First-principles data

When the aqueous cleavage of the W-O bond of WO2(OH)-OWO2OH (a cluster model of WO3) by NH3 (3 further explicit waters, etchant at 1 mol/L, a path on which the metal first binds the new group) is calculated with r2SCAN-D4/SMD//B3LYP-D4 (remark: this method missed its lab check; the change with temperature is unreliable; the metal has fewer neighbors than in many solids, so may react far more easily than its film; the metal may hold too few waters; ωB97M-V's barriers on metals are below measured ones; forms with a further bridge, which can be much lower, were left out), the log10 of the reaction rate per bond in 1/s from the Eyring equation at 80 °C with 1 M etchant is 1.5.
We ran PBE0-D3(BJ)/SMD//B3LYP-D4 on the aqueous cleavage of the Ga-O bond of Ga(OH)2(H2O)-OGa(OH)2(H2O) (a cluster model of Ga2O3) by H2PO4⁻ (3 further explicit waters, etchant at 1 mol/L, a path on which the metal first binds the new group) (remark: this method missed its lab check; the change with temperature is unreliable; the metal has fewer neighbors than in many solids, so may react far more easily than its film; the metal may hold too few waters; ωB97M-V's barriers on metals are below measured ones; forms with a further bridge, which can be much lower, were left out) and found that its log10 of the reaction rate per bond in 1/s from the Eyring equation at 80 °C with 1 M etchant is 8.4 and its log10 of the reaction rate per bond in 1/s from the Eyring equation at 160 °C with 1 M etchant is 9.1.
We ran ωB97M-V/C-PCM//B3LYP-D4 on Si–Si bond rupture in aqueous medium with HF2⁻ as the etching species (silicon represented by the cluster SiH2(OH)–Si(OH)3) (microsolvated by 3 extra waters, 1 mol/L etchant, associative route) (remark: this method missed its lab check; the change with temperature is unreliable; B3LYP-D4 and ωB97M-V disagree, so the saddle may be misplaced) and found that its log10 of the reaction rate per bond in 1/s from the Eyring equation at 80 °C with 1 M etchant is 0.4.
We ran DLPNO-CCSD(T)/CBS//B3LYP-D4 plus ωB97M-V/SMD solvation on the aqueous-phase oxidation of GeH2(OH)-SiH3 (a cluster representing SiGe) at the Ge-Si bond by the HO2⁻ ion (3 extra explicit H2O, [etchant] = 1 M, multistep oxidation pathway) (remark: this method missed its lab check; the change with temperature is unreliable; ωB97M-V's barriers for Ge and SiGe are far above those from measured etch rates) and found that its log10 of the reaction rate per bond in 1/s from the Eyring equation at 80 °C with 1 M etchant is 5.9.
When the aqueous-phase oxidation of Si(SiH3)2(OH)-GeH3 (a cluster representing SiGe) at the Si-Ge bond by the HO2⁻ ion (3 extra explicit H2O, [etchant] = 1 M, multistep oxidation pathway) is calculated with LC-ωPBE-D3(BJ)/SMD//B3LYP-D4 (remark: this method missed its lab check; the change with temperature is unreliable; ωB97M-V's barriers for Ge and SiGe are far above those from measured etch rates), the log10 of the reaction rate per bond in 1/s from the Eyring equation at 80 °C with 1 M etchant is 4.7.
We ran LC-ωPBE-D3(BJ)/SMD//B3LYP-D4 on the aqueous cleavage of the Si-O bond of Si(OSi(OH)3)2F-OSi(OH)3 (a cluster model of SiO2) by water (associative pathway in pure water, 3 extra explicit H2O) (remark: this method missed its lab check; the change with temperature is unreliable) and found that its per-bond log10 TST rate (rate in s⁻¹) in water alone at T = 80 °C is 3.2 and its per-bond log10 TST rate (rate in s⁻¹) in water alone at T = 160 °C is 3.2.
We ran PBE0-D3(BJ)/SMD//B3LYP-D4 on the aqueous cleavage of the Si-Si bond of Si(OH)3-SiH3 (a cluster model of silicon) by HO2⁻ (keeping its O-O bond) (3 further explicit waters, etchant at 1 mol/L, associative path) (remark: this method missed its lab check; the change with temperature is unreliable) and found that its log10 of the reaction rate per bond in 1/s from the Eyring equation at 80 °C with 1 M etchant is 4.8.
We ran PBE0-D3(BJ)/SMD//B3LYP-D4 on the reaction of H3PO4(aq) with the silicon nitride model cage Si4(NH)6 that breaks the Si–N bond of SiF-NH at one corner (remaining corners terminated with H) (microsolvated by 3 extra waters, 1 mol/L etchant, associative route) (remark: this method missed its lab check; the change with temperature is unreliable; ωB97M-V's Si-N barriers are far below those from measured etch rates) and found that its log10 of the reaction rate per bond in 1/s from the Eyring equation at 80 °C with 1 M etchant is 8.0 and its log10 of the reaction rate per bond in 1/s from the Eyring equation at 160 °C with 1 M etchant is 7.1.
We ran PBE0-D3(BJ)/SMD//B3LYP-D4 on the aqueous oxidation of the Si-B bond of Si(OH)3-BH3⁻ (a cluster model of boron-doped silicon) by H2O2 (concerted oxidation with 3 additional explicit waters, etchant concentration 1 mol L⁻¹) (remark: this method missed its lab check; the change with temperature is unreliable; B3LYP-D4 and ωB97M-V disagree, so the saddle may be misplaced) and found that its log10 of the reaction rate per bond in 1/s from the Eyring equation at 80 °C with 1 M etchant is -6.2.
When the wet-etch step in which aqueous HF2⁻ breaks the Zr-O bond of the ZrO2 cluster model Zr(OH)2F-OZr(OH)3 (with 3 extra explicit water molecules and 1 M etchant, route where the new group first attaches to the metal) is calculated with ωB97M-V/C-PCM//B3LYP-D4 (remark: this method missed its lab check; the change with temperature is unreliable; the metal has fewer neighbors than in many solids, so may react far more easily than its film; the metal may hold too few waters; ωB97M-V's barriers on metals are below measured ones; forms with a further bridge, which can be much lower, were left out), the log10 of the reaction rate per bond in 1/s from the Eyring equation at 80 °C with 1 M etchant is 2.4.
We ran LC-ωPBE-D3(BJ)/SMD//B3LYP-D4 on the wet-etch step in which aqueous OH⁻ breaks the Si-O bond of the SiO2 cluster model SiF3-OSi(OSiH3)3 (microsolvated by 3 extra waters, 1 mol/L etchant, associative route) (remark: this method missed its lab check; the change with temperature is unreliable) and found that its log10 of the reaction rate per bond in 1/s from the Eyring equation at 80 °C with 1 M etchant is 2.7.
We ran LC-ωPBE-D3(BJ)/SMD//B3LYP-D4 on HF attack on a SiF3-OSi(OH)3 cluster representing SiO2 with Si–O bond rupture in aqueous medium (microsolvated by 3 extra waters, 1 mol/L etchant, associative route) (remark: this method missed its lab check; the change with temperature is unreliable) and found that its log10 of the reaction rate per bond in 1/s from the Eyring equation at 80 °C with 1 M etchant is 7.3.
When aqueous-phase Al–O bond scission by HF + H3O⁺ in the Al2O3 model cluster AlF2(H2O)-OAl(OH)2(H2O) (3 additional explicit water molecules, 1 M preassociated etchant, incoming ligand binds to the metal first) is calculated with r2SCAN-D4/SMD//B3LYP-D4 (remark: this method missed its lab check; the change with temperature is unreliable; the metal has fewer neighbors than in many solids, so may react far more easily than its film; the metal may hold too few waters; ωB97M-V's barriers on metals are below measured ones; forms with a further bridge, which can be much lower, were left out), the log10 of the Eyring rate constant per bond (s⁻¹) at 80 °C and 1 M preassociated etchant is 6.8.
When Ge-Ge cleavage by F⁻(aq) in SiGe modeled as the Ge(GeH3)(SiH3)(OH)-GeH3 cluster (3 additional explicit water molecules, 1 M etchant, direct pathway without adduct formation) is calculated with PBE0-D3(BJ)/SMD//B3LYP-D4 (remark: this method missed its lab check; the change with temperature is unreliable; ωB97M-V's barriers for Ge and SiGe are far above those from measured etch rates), the log10 of the reaction rate per bond in 1/s from the Eyring equation at 80 °C with 1 M etchant is -8.1.
We ran PBE0-D3(BJ)/SMD//B3LYP-D4 on the aqueous cleavage of the Si-O bond of Si(OH)2(O⁻)-OSiH3 (a cluster model of SiO2 in an alkali) by OH⁻ (3 further explicit waters, etchant at 1 mol/L, associative path) (remark: this method missed its lab check; the change with temperature is unreliable; continuum solvation is poor at so high a charge) and found that its log10 of the reaction rate per bond in 1/s from the Eyring equation at 80 °C with 1 M etchant is 2.5.
We ran ωB97M-V/C-PCM//B3LYP-D4 on the aqueous cleavage of the Ta-O bond of TaO(OH)2-OTaO(OH)2 (a cluster model of Ta2O5) by OH⁻ (3 further explicit waters, etchant at 1 mol/L, hydrolysis) (remark: this method missed its lab check; the change with temperature is unreliable; the metal has fewer neighbors than in many solids, so may react far more easily than its film; the metal may hold too few waters; ωB97M-V's barriers on metals are below measured ones; forms with a further bridge, which can be much lower, were left out) and found that its log10 of the reaction rate per bond in 1/s from the Eyring equation at 80 °C with 1 M etchant is -1.9.
We ran DLPNO-CCSD(T)/CBS//B3LYP-D4 plus ωB97M-V/SMD solvation on hydrolytic cleavage of the silicon–oxygen bond of the SiO2 model compound SiF3-OSiH3 facilitated by aqueous H3PO4 (microsolvated by 3 extra waters, 1 mol/L etchant, associative route) (remark: this method missed its lab check; the change with temperature is unreliable) and found that its log10 of the reaction rate per bond in 1/s from the Eyring equation at 80 °C with 1 M etchant is 2.6 and its log10 of the reaction rate per bond in 1/s from the Eyring equation at 160 °C with 1 M etchant is 2.6.
We ran LC-ωPBE-D3(BJ)/SMD//B3LYP-D4 on the reaction in which H3PO4 cleaves the Zr–N bond of Zr(OH)3-NHZr(OH)3, a model fragment of an oxidised zirconium nitride surface, in an aqueous medium (with 3 extra explicit water molecules and 1 M etchant, route where the new group first attaches to the metal) (remark: this method missed its lab check; the change with temperature is unreliable; rough, as its top isn't a saddle; the metal has fewer neighbors than in many solids, so may react far more easily than its film; the metal may hold too few waters; ωB97M-V's barriers on metals are below measured ones; forms with a further bridge, which can be much lower, were left out) and found that its log10 of the reaction rate per bond in 1/s from the Eyring equation at 80 °C with 1 M etchant is 3.2 and its log10 of the reaction rate per bond in 1/s from the Eyring equation at 160 °C with 1 M etchant is 5.0.
We ran r2SCAN-D4/SMD//B3LYP-D4 on the scission of the Si-N bond of Si(NH2)3-NHSiH3 (a Si3N4 model cluster) by H2PO4⁻ in aqueous solution (microsolvated by 3 extra waters, 1 mol/L etchant, associative route) (remark: this method missed its lab check; the change with temperature is unreliable; probably overstates the barrier, as another protonated group would leave first; ωB97M-V's Si-N barriers are far below those from measured etch rates) and found that its log10 of the reaction rate per bond in 1/s from the Eyring equation at 80 °C with 1 M etchant is 6.0 and its log10 of the reaction rate per bond in 1/s from the Eyring equation at 160 °C with 1 M etchant is 6.5.
We ran PBE0-D3(BJ)/SMD//B3LYP-D4 on the aqueous cleavage of the Ge-O bond of GeH(GeH3)2-OH (a cluster model of germanium) by HF2⁻ (3 further explicit waters, etchant at 1 mol/L, associative path) (remark: this method missed its lab check; the change with temperature is unreliable) and found that its log10 of the reaction rate per bond in 1/s from the Eyring equation at 80 °C with 1 M etchant is 3.5.
When NH3 attack on a Si(OSiH3)2(OH)-OSiH3 cluster representing SiO2 with Si–O bond rupture in aqueous medium (microsolvated by 3 extra waters, 1 mol/L etchant, associative route) is calculated with LC-ωPBE-D3(BJ)/SMD//B3LYP-D4 (remark: this method missed its lab check; the change with temperature is unreliable), the log10 of the reaction rate per bond in 1/s from the Eyring equation at 80 °C with 1 M etchant is -5.4.
When the aqueous Mo–O cleavage reaction between NH2OH (reacting at its O site) and MoO2(OH)-OMoO2OH (a molecular model of MoO3) (with 3 extra explicit water molecules and 1 M etchant, route where the new group first attaches to the metal) is calculated with PBE0-D3(BJ)/SMD//B3LYP-D4 (remark: this method missed its lab check; the change with temperature is unreliable; rough, as its top isn't a saddle; the metal has fewer neighbors than in many solids, so may react far more easily than its film; the metal may hold too few waters; ωB97M-V's barriers on metals are below measured ones; forms with a further bridge, which can be much lower, were left out), the log10 of the reaction rate per bond in 1/s from the Eyring equation at 80 °C with 1 M etchant is 4.8.
When the aqueous cleavage of the Ga-O bond of [Ga(H2O)5-OH2]³⁺ by water (extra explicit H2O: 3, medium: pure water, reaction: water exchange) is calculated with ωB97M-V/C-PCM//B3LYP-D4 (remark: this method missed its lab check; the change with temperature is unreliable; continuum solvation is poor at so high a charge; ωB97M-V's barriers on metals are below measured ones), the per-bond log10 TST rate (rate in s⁻¹) in water alone at T = 80 °C is 2.8 and the per-bond log10 TST rate (rate in s⁻¹) in water alone at T = 160 °C is 4.6.
We ran PBE0-D3(BJ)/SMD//B3LYP-D4 on the wet-etch step in which aqueous OH⁻ breaks the Si-Ge bond of the SiGe cluster model SiH2(GeH3)-GeH3 (microsolvated by 3 extra waters, 1 mol/L etchant, associative route) (remark: this method missed its lab check; the change with temperature is unreliable; ωB97M-V's barriers for Ge and SiGe are far above those from measured etch rates) and found that its log10 of the reaction rate per bond in 1/s from the Eyring equation at 80 °C with 1 M etchant is 3.0.
When the aqueous cleavage of the Si-O bond of Si(OH)3-OB(OH)3⁻ (a cluster model of borosilicate glass) by HF2⁻ (3 further explicit waters, etchant at 1 mol/L, associative path) is calculated with PBE0-D3(BJ)/SMD//B3LYP-D4 (remark: this method missed its lab check; the change with temperature is unreliable; continuum solvation is poor at so high a charge), the log10 of the reaction rate per bond in 1/s from the Eyring equation at 80 °C with 1 M etchant is 2.1.
We ran PBE0-D3(BJ)/SMD//B3LYP-D4 on Si–Si bond rupture in aqueous medium with OH⁻ as the etching species (silicon represented by the cluster SiH2(OH)–SiH(SiH3)2) (3 additional explicit water molecules, 1 M etchant, direct pathway without adduct formation) (remark: this method missed its lab check; the change with temperature is unreliable) and found that its log10 of the reaction rate per bond in 1/s from the Eyring equation at 80 °C with 1 M etchant is 2.0.
When the aqueous cleavage of the Y-O bond of Y(OH)2(H2O)-OSi(OH)3 (a cluster model of a silicate of Y) by HF2⁻ (3 further explicit waters, etchant at 1 mol/L, a path on which the metal first binds the new group) is calculated with ωB97M-V/C-PCM//B3LYP-D4 (remark: this method missed its lab check; the change with temperature is unreliable; the metal has fewer neighbors than in many solids, so may react far more easily than its film; the metal may hold too few waters; ωB97M-V's barriers on metals are below measured ones; forms with a further bridge, which can be much lower, were left out), the log10 of the reaction rate per bond in 1/s from the Eyring equation at 80 °C with 1 M etchant is 3.4.
We ran r2SCAN-D4/SMD//B3LYP-D4 on the aqueous cleavage of the Si-N bond of SiF3-NHSiH3 (a cluster model of silicon nitride) by acetic acid (microsolvated by 3 extra waters, 1 mol/L etchant, associative route) (remark: this method missed its lab check; the change with temperature is unreliable; ωB97M-V's Si-N barriers are far below those from measured etch rates) and found that its log10 of the reaction rate per bond in 1/s from the Eyring equation at 80 °C with 1 M etchant is 7.1.
We ran PBE0-D3(BJ)/SMD//B3LYP-D4 on the bond-breaking attack of aqueous OH⁻ on the Si–Cl bond of a Si(OSiH3)2(OH)-Cl cluster modeling a residual Cl impurity in SiO2 (3 additional explicit water molecules, 1 M etchant, direct pathway without adduct formation) (remark: this method missed its lab check; the change with temperature is unreliable) and found that its log10 of the reaction rate per bond in 1/s from the Eyring equation at 80 °C with 1 M etchant is 4.7.
We ran LC-ωPBE-D3(BJ)/SMD//B3LYP-D4 on the oxidation of the Si-Si bond in the silicon cluster model Si(OH)3-SiH3 by H2O2 in aqueous solution (2 extra explicit H2O, [etchant] = 1 M, multistep oxidation pathway) (remark: this method missed its lab check; the change with temperature is unreliable) and found that its log10 of the reaction rate per bond in 1/s from the Eyring equation at 80 °C with 1 M etchant is -5.5.
We ran LC-ωPBE-D3(BJ)/SMD//B3LYP-D4 on the aqueous cleavage of the Si-N bond of SiCl(OH)2-NHSiH3 (a cluster model of nitride with leftover Cl) by water (associative pathway in pure water, 3 extra explicit H2O) (remark: this method missed its lab check; the change with temperature is unreliable; ωB97M-V's Si-N barriers are far below those from measured etch rates) and found that its per-bond log10 TST rate (rate in s⁻¹) in water alone at T = 80 °C is 2.5 and its per-bond log10 TST rate (rate in s⁻¹) in water alone at T = 160 °C is 2.7.
When the aqueous cleavage of the Si-O bond of Si(OH)3-OPO(OH)2 (a cluster model of phosphosilicate glass) by F⁻ (microsolvated by 3 extra waters, 1 mol/L etchant, associative route) is calculated with ωB97M-V/C-PCM//B3LYP-D4 (remark: this method missed its lab check; the change with temperature is unreliable), the log10 of the reaction rate per bond in 1/s from the Eyring equation at 80 °C with 1 M etchant is 8.5.